{"compound": "CH₂CHNCCH₂ on the Co/Si-terminated (110) surface of CoSi₂", "method": "r2SCAN+rVV10//rev-vdW-DF2", "remark": "the same calculation in rev-vdW-DF2 missed its lab check on binding energies; the surface itself rearranges", "ΔG_ads (harmonic approximation, 200 °C, 10 Pa) [eV]": -1.80, "ΔG_ads (harmonic approximation, 300 °C, 10 Pa) [eV]": -1.47, "ΔG_ads (harmonic approximation, 400 °C, 10 Pa) [eV]": -1.13}
{"compound": "AlHCl2 adsorbed on Al/Ru-terminated RuAl(110)", "method": "rev-vdW-DF2", "remark": "this method missed its lab check on binding energies; some starts fell apart, so it may be short-lived", "ΔG_ads (harmonic approximation, 200 °C, 10 Pa) [eV]": -1.65, "ΔG_ads (harmonic approximation, 300 °C, 10 Pa) [eV]": -1.40, "ΔG_ads (harmonic approximation, 400 °C, 10 Pa) [eV]": -1.15}